First-principles data

* monoclinic AlB3PSbAs2 (Cm): r²SCAN density of states within about 0.4 eV of the Fermi energy 0.042 states/eV per atom, ΔE_mix vs. Pm AlB3PAs3 and Pm AlB3PSb3 -4.880 meV atom⁻¹
* trigonal Pt5Se8Te2 (P-3m1), neutral Pt-site vacancy (site 2 of 3), supercell of 45 atoms: HISS density of states within about 0.4 eV of the Fermi energy 0.158 states/eV per atom
* tetragonal Y2TiNbSi2 (P-4m2), neutral Ti-site vacancy, supercell of 24 atoms: GGA-PBEsol density of states within about 0.4 eV of the Fermi energy 0.991 states/eV per atom, total spin magnetic moment of the cell 0.000 μB, highest spin magnetic moment among all atomic sites 0.000 μB
* 6H-BaRuO3 (P63/mmc): GGA-PBEsol density of states within about 0.4 eV of the Fermi energy 0.647 states/eV per atom
* tetragonal NbVGe2Sb2 (P4mm), Ti replacing Nb, 1/4 substitution: MS-PBEl density of states within about 0.4 eV of the Fermi energy 0.317 states/eV per atom
* cubic V6WGe (Pm-3): r2SCAN+SOC density of states within about 0.4 eV of the Fermi energy 0.862 states/eV per atom
* HfPtNi4 (F-43m), Au substituting for Ni, 1 in 16: GGA-PBEsol density of states within about 0.4 eV of the Fermi energy 1.102 states/eV per atom
* Zr2Si (I4/mcm), Sb substituting for Si, 1 in 8: GGA-PBEsol density of states within about 0.4 eV of the Fermi energy 0.573 states/eV per atom
* Sr5Ge3 (I4/mcm): N12 density of states within about 0.4 eV of the Fermi energy 0.600 states/eV per atom
* CaAgGe2 (Pnma): LDA density of states within about 0.4 eV of the Fermi energy 0.266 states/eV per atom
* tetragonal Nb3Ru5B2 (P4/mbm), P replacing B, 1/8 substitution: GGA-PBEsol density of states within about 0.4 eV of the Fermi energy 0.462 states/eV per atom
* orthorhombic BaMgAuGe2 (F222): LDA density of states within about 0.4 eV of the Fermi energy 0.280 states/eV per atom
* BaYB12 (P4/mmm): GGA-PBEsol density of states within about 0.4 eV of the Fermi energy 0.069 states/eV per atom
* hexagonal CePtIn (P-62m): LDA (remark: doubtful: the average over energy may be far from the value at the Fermi level itself, and can even change the other way) density of states within about 0.4 eV of the Fermi energy 3.483 states/eV per atom
* rhombohedral MnNi3TeSe3 (R3m): r²SCAN density of states within about 0.4 eV of the Fermi energy 0.623 states/eV per atom
* triclinic Nb3Rh7 (P-1): GGA-PBEsol density of states within about 0.4 eV of the Fermi energy 0.677 states/eV per atom